First-principles data

Calculations on an O vacancy close to the interface between SiO<sub>2</sub> and the underlying Si<sub>3</sub>N<sub>4</sub> (z = 2.7 Å into a-SiO<sub>2</sub> (z = 0 at interface 1), bonding neighbors: 2 Si) with HISS (remark: one site in one model; shallow levels aren't counted) yield a stable defect charge at E<sub>F</sub> − E<sub>V</sub> = 0, with E<sub>V</sub> that of a-Si<sub>3</sub>N<sub>4</sub> of 2 e and a stable defect charge for the Fermi level at the bottom of the conduction band of amorphous Si<sub>3</sub>N<sub>4</sub> of -2 e.
Calculations on a surface Al atom (bonded to 5 O; 0.7 Å below the adsorbate-free surface's top heavy atom) beside intact adsorbed MgCp2 on clean α-Al<sub>2</sub>O<sub>3</sub>(0001) surface (θ = 0.73 nm⁻²) with r²SCAN+rVV10 (remark: partly dissociated, with a bond stretched by over 18%) yield a smallest bond length d(Al–O) of 1.72 Å and an Al-O bond length (max) of 2.16 Å.